Simulation summary

Within optB88-vdW//rev-vdW-DF2, dmap adsorbed on Al/Ni-terminated NiAl(110) precovered with 5.3 Al(CH3) per nm² (0.94 nm² cell, dmap: 1-dimethylamino-2-propoxide) (remark: the same calculation in rev-vdW-DF2 missed its lab check on clean surfaces; an adsorbed state may be short-lived) is found to have an energy of formation from CH4(g), H2O(g), NH3(g) and H2(g) of 3.70 eV and a change in adsorption energy relative to the clean surface (positive = weaker binding) of 0.96 eV.
The band of the symmetric Si-C stretch of CH3 bonded to Si (mixed with the Al-O stretch of O bonded to three Al and Si; one mode per cell) at the reacting site after the step SiMe3Cl → SiMe3* + Cl* on pristine (0001) facet of alpha-Al2O3 (computational cell 1.4 nm² in area) was studied in DFT (PBEsol) (remark: not checked against measurements; other bonds also changed, which the equation doesn't show; the product may have lower forms; less sure, as it couples to atoms that were held; rough, from few k-points), where its IR intensity per cell summed over both in-plane directions equals 14 km/mol.
H2* → 2 H* on PF3-precovered Mo(110) (3.6 PF3/nm²) (slab area 1.12 × 10⁻¹⁴ cm² per cell) was studied in harmonic transition-state theory on r²SCAN+rVV10//rev-vdW-DF2 (remark: the same calculation in rev-vdW-DF2 missed its lab check on clean surfaces' barriers; any barrier to entering the layer is left out), where its log10 of the probability of reaction per impinging gas molecule at 300 °C, provided the layer does not block it equals 0.0.
Within HSE06-D3//r²SCAN+rVV10, SiMe2(NMe2)2 adsorbed on bare InP(110) (coverage 0.68 per nm², intact) (remark: the same calculation in r2SCAN+rVV10 missed its lab check) is found to have an adsorption energy, defined as E(adsorbate/surface) − E(surface) − E(free adsorbate) of -1.35 eV.
Within r2SCAN meta-GGA, ideal, defect-free fcc Cu (ideal tension perpendicular to (320), 0 K, in-plane lattice held, zero shear strain, minimum-size cell with no slip freedom) (remark: not checked against measurements) is found to have an ideal tensile strength (maximum normal stress) of 22.1 GPa.
a shorted capacitor of wurtzite Zn0.67Mg0.33O (0001) between W-ended WN(0001) electrodes (8 cation planes thick, ordered alloy with zigzag chains of the rarer cation, NiAs-type WN strained to fit the film, single domain, at the interface that the polarization points away from) was studied in r²SCAN+rVV10 (remark: not checked against measurements; an interface reacted), where its areal density of O(film)–W(electrode) contacts equals 25.7 per nm², its minimum distance between O in the film and W in the electrode equals 2.06 Å, its mean interfacial bond length between film O and electrode W equals 2.12 Å, its areal density of Zn(film)–W(electrode) contacts equals 22.0 per nm², its minimum distance between Zn in the film and W in the electrode equals 2.79 Å and its mean interfacial bond length between film Zn and electrode W equals 3.06 Å.
The band of the Si-O stretch of OH bonded to Si (2 modes per cell) at the reacting site before the step O-Ru(C5H5)* + H2O + H2O → O-Ru(OH)* + CpH + H2O (earlier: RuCp2 binds at O-H and loses Cp as CpH) on α-cristobalite SiO2(101) surface with 4.9 single silanol groups per nm² (computational cell 1.6 nm² in area) was studied in r²SCAN+rVV10, where its bond length averaged over the stretching bonds equals 1.629 Å and its Cartesian spring constant between the bonded atoms along the internuclear axis equals 26.2 eV/Å².
Within LDA on r²SCAN+rVV10 geometries, a shorted capacitor of polar (Pca21) Hf0.5Zr0.5O2 (001) between RuAl(110) electrodes (8 cation planes thick, ordered alloy, CsCl-type RuAl strained to fit the film, abrupt single-domain model, polarization counted from cubic fluorite, with 1/2 H added for each outermost cation at its top interface, at the top electrode) (remark: the same calculation in r2SCAN+rVV10 missed its lab check; includes any change in the interface's bonding) is found to have a change in electron Schottky barrier height on polarization reversal (P away from minus toward the electrode) of -0.39 eV.